First-principles data

Task: estimate the MACE-MPA-0 (machine-learned potential) result for CuCa$_{4}$ (space group Pm$\bar{3}$m, #221).
Answer: arithmetic mean of the Voigt and Reuss shear moduli 11.57 GPa, modulus of elasticity (Hill average) 29.43 GPa, C$_{11}$ 40.98 GPa, C$_{12}$ 11.70 GPa, C$_{44}$ 9.88 GPa and polycrystalline Poisson's ratio ν (Hill average) 0.272

Q: What does LAK give for InZn5 (space group P4/mmm)?
A: The D(E) averaged from about 0.2 eV below to about 0.2 eV above E$_{F}$ is 0.286 states/eV per atom.

Q: What does DFT (r2SCAN) give for cubic antiperovskite InMn$_{3}$N (remark: without LO-TO splitting)?
A: The ω$_{max}$(Γ) is 540 1/cm.

Task: estimate the HSEsol result for Au$_{2}$BaSiS$_{3}$Se (space group P1, #1).
Answer: computed bandgap energy 1.71 eV